{"formula": "BaCo2Ga3", "sg": "Cmcm", "xc": "r2SCAN", "formation energy per atom [eV atom⁻¹]": -0.31}
{"formula": "Ga3Rh2Li3", "sg": "#160", "xc": "r2SCAN", "Im ε_inter at ħω = 3 eV": 7.6, "Im ε_inter at ħω = 5 eV": 3.9}
{"formula": "LaYSbO2", "sg": "I4mm", "xc": "r2SCAN", "elastic constant C11 [GPa]": 130, "elastic constant C12 [GPa]": 64.5, "elastic constant C13 [GPa]": 39.6, "elastic constant C33 [GPa]": 115, "elastic constant C44 [GPa]": 19.6, "elastic constant C66 [GPa]": 55.0}
{"formula": "Fe2La2B2C", "sg": "#12", "xc": "r2SCAN", "shortest Fe–C bond length [angstrom]": 1.80, "shortest Fe–B bond length [angstrom]": 2.02, "shortest La–C bond length [angstrom]": 2.62}